First-principles data

r2SCAN+D3(BJ)-ATM run on NaBa3BiO6 (space group R-3c), F_O defect, 1 in 24 finished: substitution energy = -1.39 eV
r2SCAN run on Sc2SbTe (space group P63/mmc), (11-20) surface, 6.1 Å film finished: mean distance to the nearest neighbour = 2.818 Å, distance between the film's outermost nuclei = 4.481 Å, shortest distance between two atoms = 2.786 Å
r2SCAN run on InGa3Sc2N6 (space group R3) finished: volume = 13.1 Å³/atom
SOGGA11 run on ordered BeSiAs0.5P1.5 (space group Pm) finished: volume = 17.0 Å³/atom
vdW-DF-C09 run on LaHfNbN3 (space group P21/m) finished: calculated band gap = 0.00 eV
HSE06 run on W2Mo (space group I4/mmm), (110) surface, 11.1 Å film finished: calculated band gap = 0.00 eV
vdW-DF-cx run on Ag3Te2 (space group P2), Li_Ag defect (10-fold site), 1 in 18 finished: density of states within about 0.4 eV of the Fermi level = 0.484 states/eV per atom
r2SCAN run on Ba2PdAu6Si (space group R-3m), (11-20) surface, 9.9 Å film finished: work function = 3.99 eV
PBEsol run on Fr2Na3Br5 (space group C2/m), (010) surface, 7.0 Å film (remark: doubtful: the cell may not be fully relaxed) finished: electron affinity = 2.11 eV
HSE06 run on YNiIn2 (space group Cmcm), (001) surface, 14.5 Å film (remark: doubtful: it includes the strain energy of another functional's geometry) finished: surface energy = 1.45 J/m2
PBEsol run on IrNi2Sb6 (space group P-31m) finished: density of states within about 0.2 eV of the Fermi level = 0.311 states/eV per atom
r2SCAN run on Sc3As2S (space group P-3m1) finished: lattice constant a = 3.815 Å, lattice constant c = 9.331 Å, density = 4.473 g/cm³, mean distance to the nearest neighbour = 2.689 Å, shortest distance between two atoms = 2.681 Å
PBEsol run on protactinium(IV) chloride (space group I41/amd), (110) surface, 8.8 Å film (remark: doubtful) finished: work function = 4.97 eV
HISS run on Ag2AlTeSe4 (space group P1) finished: density of states within about 0.4 eV of the Fermi level = 0.297 states/eV per atom
r2SCAN run on Ta8Au (space group I4/mmm), (110) surface, 13.6 Å film finished: density of states within about 0.2 eV of the Fermi level = 0.945 states/eV per atom
LDA run on CdInSbTe (space group R3m), As_Sb defect, 1 in 7 (remark: doubtful: it includes the strain energy of another functional's geometry) finished: substitution energy = -0.17 eV